First-principles data

Crystal; Symmetry; Method; Remark; ΔH_f [eV/atom]
ScAlO3; I4/mcm, #140; PBE; -; -3.08
YZn4Al8; I4/mmm, #139; LDA; doubtful: it includes the strain energy of another functional's geometry; -0.08
RuCo3Si8; C2/m, #12; PBEsol; -; -0.51
shandite-type Co3InSnS2; -; PBE; doubtful: it includes the strain energy of another functional's geometry; -0.27
Mn2SbCl; P4mm; rev-vdW-DF2; -; -0.04
KSn2AsBr2; P-6m2; PBEsol; -; -0.78
MoSTe; R3m, #160; PBE+D3(BJ); -; -0.60
CoPt2Ni; R3m; PBEsol; -; 0.01
PtPb3Se3Te; P4/mmm, #123; PBEsol; -; -0.19
TiPtSe4; C2/m; LDA; doubtful: it includes the strain energy of another functional's geometry; -0.66
PbSi4C3Ge2; P3m1, #156; LDA; doubtful: it includes the strain energy of another functional's geometry; 0.16
ordered Zr0.5Hf0.5O2; I-4m2, #119; PBEsol; -; -3.51
olivine-type LiFeAsO4; -; LDA; -; -1.65
TiNbSi4; F222, #22; PET-OMat-S (machine-learned potential); -; -0.55
NbReS2Te2; P-6m2; r2SCAN+D3(BJ); -; -0.37
ordered Sn0.5Ge0.5S; P4/mmm, #123; PET-MAD-S 1.6 (machine-learned potential); -; -0.26